## ScZrPSe (R3m)
v2-sregTM results
density of states within about 0.2 eV of the Fermi level: 0.294 states/eV per atom
mean Fermi velocity: 3.164 10⁵ m/s

## Ni3Sn4 (R-3m, no. 166), neutral Ni antisite on the Sn site (6-fold site), in the tin-rich limit, using a cell of 28 atoms
HSE06 hybrid DFT results
remark: doubtful: it includes the strain energy of another functional's geometry
formation energy: 3.07 eV

## Ga5Sr(11-20) surface (P6/mmm, no. 191), film 6.8 angstroms in thickness
HSEsol results
remark: doubtful: it includes the strain energy of another functional's geometry
surface energy: 0.66 J/m²

## Sn3PO4F3 (P1), H substituting for O (1-fold site), 1 in 12
MACE-MPA-0 (machine-learned potential) results
substitution energy: 3.19 eV